Task: estimate the DFT-HSE06 result for Hg4Se3Te in R3m (+2.4% biaxial strain in the (11-20) plane).
Answer: elastic strain energy 8.798 meV atom⁻¹ and mean in-plane stress (negative in compression) 1.912 GPa